{"formula": "isolated neutral Be–Pd diatomic system", "case": "head-on approach along the lowest potential curve found, at the stated c.m. energy", "xc": "scalar-relativistic MP2", "remark": "not checked against measurements", "closest-approach distance at 1000 eV [angstrom]": 0.3577, "closest-approach distance at 3000 eV [angstrom]": 0.2208}
{"formula": "an isolated pair of neutral Ga and Y atoms", "case": "lowest electronic state found, head-on collision, by centre-of-mass energy", "xc": "scalar-relativistic ωB97M-V", "remark": "not checked against measurements", "closest-approach distance at 1000 eV [angstrom]": 0.611, "closest-approach distance at 3000 eV [angstrom]": 0.4287}
{"formula": "isolated neutral Ru–I diatomic system", "case": "head-on approach along the lowest potential curve found, at the stated c.m. energy", "xc": "scalar-relativistic LDA", "remark": "not checked against measurements", "closest-approach distance at 1000 eV [angstrom]": 0.713, "closest-approach distance at 3000 eV [angstrom]": 0.514}
{"formula": "isolated neutral Tc–Ir diatomic system", "case": "head-on approach along the lowest potential curve found, at the stated c.m. energy", "xc": "scalar-relativistic Hartree-Fock", "remark": "not checked against measurements", "closest-approach distance at 300 eV [angstrom]": 0.957, "closest-approach distance at 1000 eV [angstrom]": 0.727, "closest-approach distance at 3000 eV [angstrom]": 0.533}